Task: estimate the r2SCAN result for La2RhZn3Ga4 in P-4m2.
Answer: La 5d orbital occupancy per atom 2.3, normalized first moment of the occupied La 5d projected density of states about E_F -2.29 eV, La 4f orbital occupancy per atom 0.2, normalized first moment of the occupied La 4f projected density of states about E_F -1.60 eV, Rh 4d orbital occupancy per atom 8.4 and normalized first moment of the occupied Rh 4d projected density of states about E_F -2.24 eV

Q: What does r2SCAN give for In2Ga4Bi in P2/m, No. 10?
A: The ρλ along the worst axis is 16.6 ×10⁻¹⁶ Ω m².

Task: estimate the r2SCAN result for SrNi6Si4 in P-6m2, No. 187.
Answer: incompressibility 163 GPa

Task: estimate the r2SCAN result for MnCuZn2 in Fm-3m.
Answer: relative change in magnetic moment per unit volumetric strain, (dM/M)/(dV/V) 0.48 and bulk modulus 114 GPa

Task: estimate the r2SCAN+rVV10 shifted to the HSE06 gap result for Ag2HgGeSe3S in Cm, No. 8.
Answer: calculated blueshift of the absorption onset from the bandgap 0.05 eV, threshold energy for direct absorption of 10 per micrometer 1.95 eV, optical absorption coefficient for vertical transitions at a wavelength of 589 nm 11 per μm and maximum theoretical PV efficiency for a 0.5-micrometer-thick absorber (direct absorption only) 25.4 %

Task: estimate the r2SCAN result for FeCo5 in P-1.
Answer: magnetization M 2.07 Bohr magnetons per atom

Task: estimate the r2SCAN result for CaMn3P2 in C2/m, No. 12.
Answer: modulus of rigidity 36.5 GPa, Young's modulus (Y) 89.0 GPa, Poisson's ratio σ 0.22, ρ 4.19 g/cm3, bulk modulus 46.0 GPa and A_U 1.7

Q: What does r2SCAN+rVV10 give for RaSr3I8 in R-3m, No. 166?
A: The I 5p orbital occupancy per atom is 5.7 and the normalized first moment of the occupied I 5p projected density of states about the VBM is -1.16 eV.